Simulation summary

formula	symmetry	case	functional	remark	result	experiment
strontium niobium nickel arsenide (SrNbNiAs2)	I-4m2, #119	-	PBEsol	-	volume 20 Å³ per atom	-
rock-salt GaN	Fm-3m	-	PBEsol	-	theoretical band gap 0.5 eV	GaN (hexagonal (C6v)): band gap = 3.5 eV (single crystal, direct)
Mg4SiGeO8	P3m1, #156	-	PBEsol	-	hole mass (harmonic mean over directions) 3.558 m_e; shear modulus (Hill average) 65.70 GPa; Young's modulus (Hill average) 166.2 GPa; highest zone-centre vibration of the computed cell 933.2 cm⁻¹; energy of mixing from Mg2SiO4 and Mg2GeO4 in the P-3m1 structure 1.132 meV/atom; Poisson's ratio (Hill average) 0.265	-
barium iron carbide (BaFe2C2)	I4/mmm, #139	-1.5% biaxial strain in the (001) plane	LDA (VWN)	-	density of states within about 0.2 eV of the Fermi level 0.790 states/eV per atom	-
strontium nitride (Sr3N2)	R-3c, #167	-	optB88-vdW	-	volume 23 Å³ per atom	-
CaSb2S3O	Cm, #8	-	r2SCAN	without LO-TO splitting	highest zone-center phonon 573 cm⁻¹	-
3C-AlN	-	-0.75% uniaxial strain along [111]	r2SCAN	-	lowest optical phonon at the zone centre (negative if imaginary) 671.0 cm⁻¹; mean lattice thermal conductivity at 300 K 318.6 W/(m K); lattice thermal conductivity across the c axis at 300 K 315.8 W/(m K); lattice thermal conductivity along the c axis at 300 K 324.4 W/(m K); mean lattice thermal conductivity at 300 K with a single isotope of each element 319.2 W/(m K)	unstrained AlN (P63mc): thermal conductivity = 170 W/(m K) (packaging material), thermal conductivity = 285 W/(m K) (300 K); unstrained AlN (wurtzite, P63mc): thermal conductivity = 180 W/(m K) (ceramic)
ordered PbS0.75Te0.25	C2/m, #12	-	r2SCAN+rVV10+SOC	-	formation energy -0.5 eV per atom	-